Simulation summary

At the PBEsol on r2SCAN+rVV10 geometries level, a (111) superlattice of perovskite BaTiO3 and BaSnO3 (3 and 1 cation planes in turn, stress-free, space group C2, pseudocubic axes a ≤ b ≤ c) (remark: not checked against measurements) shows a mean Born effective charge of Sn along a of 5.37 e, a mean Born effective charge of Sn along b of 5.33 e, a mean Born effective charge of Sn along c of 5.33 e, a mean Born effective charge of O along a of -3.04 e, a mean Born effective charge of O along b of -2.96 e and a mean Born effective charge of O along c of -2.96 e.